Calculated properties

DD-PBE0 on HSE06 geometries predicts that a C vacancy in 3C-SiC (3C polytype, charge +1, spin 1/2, about Cs symmetry, nucleus: C with 4 Si at 1.86 to 1.90 Å, 3.57 Å from the atom with the most spin, mean of 4 alike) has an isotropic ¹³C hyperfine coupling a of 15.4 MHz, an axial ¹³C hyperfine coupling b (A∥ = a + 2b) of 2.90 MHz and a net spin on the atom (in its Voronoi cell) of 0.029 electrons.